cleavage of the Si–N bond of the silicon nitride cluster model SiF3-NHSiH3 by H3PO4 in aqueous solution, 3 extra explicit H2O, [etchant] = 1 M, associative alternative to the lowest pathway found / PBE0-D3(BJ)/SMD//B3LYP-D4 (remark: this method missed its lab check; rough, as a constrained structure stands in for a saddle; ωB97M-V's Si-N barriers are far below those from measured etch rates) / Gibbs energy barrier at 25 °C (largest rise from the reactants or any minimum reached first) 42.2 kJ/mol
Si-H oxidation step for SiGe in aqueous PAA (peracetic acid) modeled with the Si(GeH3)(SiH3)(OH)-H cluster, with 3 extra water molecules treated explicitly, 1 mol L⁻¹ etchant, oxidation via a multistep mechanism / ωB97M-V/SMD//B3LYP-D4 (remark: this method missed its lab check) / Gibbs energy barrier at 25 °C (largest rise from the reactants or any minimum reached first) 101.9 kJ/mol / log10 of the Eyring rate per bond in s⁻¹ (25 °C, 1 mol/L of etchant) -5.1 / log10 of the second-order Eyring rate constant per bond in L mol⁻¹ s⁻¹ (25 °C, dilute limit) -5.1
the aqueous cleavage of the Si-O bond of Si(OSiH3)F2-OSiH3 (a cluster model of SiO2) by water (helped by ethylenediamine), 3 further explicit waters, etchant at 1 mol/L, an alternative to the lowest path found, associative path / r2SCAN-D4/SMD//B3LYP-D4 (remark: this method missed its lab check) / Gibbs energy barrier at 25 °C (largest rise from the reactants or any minimum reached first) 43.0 kJ/mol
the aqueous cleavage of the Si-O bond of SiH2(OSiH3)-OSiH3 (a cluster model of hydrogen silsesquioxane) by H3PO4, 3 further explicit waters, etchant at 1 mol/L, an alternative to the lowest path found, associative path / ωB97M-V/C-PCM//B3LYP-D4 (remark: this method missed its lab check) / Gibbs energy barrier at 25 °C (largest rise from the reactants or any minimum reached first) 82.9 kJ/mol
aqueous cleavage of the Si-O bond of Si(OCH3)2(CH2OC(O)(CH2CH2CH3))-OCH3 by acid hydrolysis with H3O⁺, 3 additional explicit water molecules, 1 M etchant, associative mechanism / r2SCAN-D4/SMD//B3LYP-D4 (remark: this method missed its lab check; probably too high, as the hydronium must stay beside the bond) / Gibbs energy barrier at 25 °C (largest rise from the reactants or any minimum reached first) 64.9 kJ/mol / log10 of the Eyring rate per bond in s⁻¹ (25 °C, 1 mol/L of etchant) 1.4
the aqueous cleavage of the Si-N bond of Si(NH2)3-NHSi(OH)3 (a cluster model of silicon nitride) by water, 3 further explicit waters, in pure water, associative path / r2SCAN-D4/SMD//B3LYP-D4 (remark: this method missed its lab check; probably overstates the barrier, as another protonated group would leave first; ωB97M-V's Si-N barriers are far below those from measured etch rates) / Gibbs energy barrier at 25 °C (largest rise from the reactants or any minimum reached first, even off the path) 49.2 kJ/mol / log10 of the Eyring rate per bond in s⁻¹ (25 °C, in pure water) 4.2
reaction of the H2PO4⁻ anion with Si(OSiH3)(OH)2–OSiH3 (model compound for SiO2) that cleaves the Si–O linkage in water, 3 additional explicit water molecules, 1 M etchant, associative mechanism / PBE0-D3(BJ)/SMD//B3LYP-D4 (remark: this method missed its lab check) / Gibbs energy barrier at 25 °C (largest rise from the reactants or any minimum reached first) 53.9 kJ/mol / log10 of the Eyring rate per bond in s⁻¹ (25 °C, 1 mol/L of etchant) 3.3
HCl-induced Si–Si bond scission in the silicon model cluster Si(SiH3)F2–SiH3 in the aqueous phase, with 3 extra waters treated explicitly, 1 mol L⁻¹ preassembled etchant, via an associative path other than the lowest path identified / ωB97M-V/SMD//B3LYP-D4 (remark: this method missed its lab check; rough, as a constrained structure stands in for a saddle) / Gibbs energy barrier at 25 °C (largest rise from the reactants or any minimum reached first) 120.4 kJ/mol
rupture of the Si–Cl bond of the post-halogen-etch silicon model cluster Si(SiH3)3–Cl by NH3(aq), 3 additional explicit water molecules, 1 M etchant, associative mechanism / DLPNO-CCSD(T)/CBS//B3LYP-D4 plus ωB97M-V/SMD solvation (remark: this method missed its lab check; rough, as its top isn't a saddle) / Gibbs energy barrier at 25 °C (largest rise from the reactants or any minimum reached first) 54.7 kJ/mol / log10 of the Eyring rate per bond in s⁻¹ (25 °C, 1 mol/L of etchant) 3.2
rupture of the Hf–O linkage of Hf(OH)3–OSi(OH)3 (a molecular model of hafnium silicate) on reaction with HCl in water, microsolvated by 3 additional H2O, c(preassociated etchant) = 1 mol/L, entering ligand first adds to the metal center / LC-ωPBE-D3(BJ)/SMD//B3LYP-D4 (remark: this method missed its lab check; rough, as its top isn't a saddle; the metal has fewer neighbors than in many solids, so may react far more easily than its film; the metal may hold too few waters; ωB97M-V's barriers on metals are below measured ones; forms with a further bridge, which can be much lower, were left out) / Gibbs energy barrier at 25 °C (largest rise from the reactants or any minimum reached first) 71.3 kJ/mol / log10 of the Eyring rate per bond in s⁻¹ (25 °C, 1 mol/L of preassociated etchant) 0.3
aqueous-phase P-O bond-breaking reaction between the OH⁻ anion and PH(O)(OCH2CH3)-OCH2CH3, 3 additional explicit water molecules, 1 M etchant, associative mechanism / DLPNO-CCSD(T)/CBS//B3LYP-D4 plus ωB97M-V/SMD solvation (remark: this method missed its lab check) / Gibbs energy barrier at 25 °C (largest rise from the reactants or any minimum reached first) 71.2 kJ/mol / log10 of the Eyring rate per bond in s⁻¹ (25 °C, 1 mol/L of etchant) 0.3
the aqueous cleavage of the Si-C bond of Si(OH)3-CH2SiH3 (a cluster model of SiC or SiCO) by OH⁻, no further explicit waters, etchant at 1 mol/L, associative path / DLPNO-CCSD(T)/CBS//B3LYP-D4 plus ωB97M-V/SMD solvation (remark: this method missed its lab check; with so few waters the separated reactants lie too high, so the etchant seems too reactive) / Gibbs energy barrier at 25 °C (largest rise from the reactants or any minimum reached first) 85.1 kJ/mol / log10 of the Eyring rate per bond in s⁻¹ (25 °C, 1 mol/L of etchant) -2.1
breaking of the Si-N bond in a cluster model of SiCN, Si(CH2SiH3)(OH)2-NHSiH3, on reaction with HF in the aqueous phase, 3 additional explicit water molecules, 1 M etchant, associative mechanism / LC-ωPBE-D3(BJ)/SMD//B3LYP-D4 (remark: this method missed its lab check; ωB97M-V's Si-N barriers are far below those from measured etch rates) / Gibbs energy barrier at 25 °C (largest rise from the reactants or any minimum reached first) 53.3 kJ/mol / log10 of the Eyring rate per bond in s⁻¹ (25 °C, 1 mol/L of etchant) 3.5
Ge–O bond scission in Ge(OH)3-OGe(OH)3, a molecular model of GeO2, via acidic hydrolysis with H3O⁺ in water, 3 additional explicit water molecules, 1 M etchant, associative mechanism / PBE0-D3(BJ)/SMD//B3LYP-D4 (remark: this method missed its lab check; probably too high, as the hydronium must stay beside the bond) / Gibbs energy barrier at 25 °C (largest rise from the reactants or any minimum reached first) 52.9 kJ/mol / log10 of the Eyring rate per bond in s⁻¹ (25 °C, 1 mol/L of etchant) 3.5
aqueous cleavage of the Si-Si bond of SiH3-SiH3 (a cluster model of silicon) by F⁻, 3 additional explicit water molecules, 1 M etchant, associative mechanism / DLPNO-CCSD(T)/CBS//B3LYP-D4 plus ωB97M-V/SMD solvation (remark: this method missed its lab check) / Gibbs energy barrier at 25 °C (largest rise from the reactants or any minimum reached first) 98.0 kJ/mol / log10 of the Eyring rate per bond in s⁻¹ (25 °C, 1 mol/L of etchant) -4.4
aqueous Si-O scission with F⁻ as the etching species (Si(OH)F2-OSiH3 cluster for SiO2), 6 additional explicit water molecules, 1 M etchant, associative mechanism / ωB97M-V/SMD//B3LYP-D4 (remark: this method missed its lab check) / Gibbs energy barrier at 25 °C (largest rise from the reactants or any minimum reached first) 51.7 kJ/mol / log10 of the Eyring rate per bond in s⁻¹ (25 °C, 1 mol/L of etchant) 3.7 / log10 of the second-order Eyring rate constant per bond in L mol⁻¹ s⁻¹ (25 °C, dilute limit) 6.9